barium scandium palladium arsenide (Ba2ScPd3As4) (P-4m2) was studied in DFT-r2SCAN, where its per-atom electron population of the occupied As(4s) states equals 1.7, its occupied As 4s band centre relative to EF equals -10.92 eV, its per-atom electron population of the occupied As(4p) states equals 4.0 and its occupied As 4p band centre relative to EF equals -2.97 eV. Within DFT-r2SCAN, intermetallic V14WCr (Cmmm) is found to have an enthalpy of formation of 0.00 eV/atom.